crystal  space group  method  phonon mean free path at 50% cumulative lattice thermal conductivity at 300 K (BTE, r2SCAN+U) [nm]  relative weight of four-phonon processes in the scattering of heat-conducting phonons at 300 K (r2SCAN+U Boltzmann transport) [%]
Li5NiMn2O8  C2/m  r2SCAN+U  20.7  25.0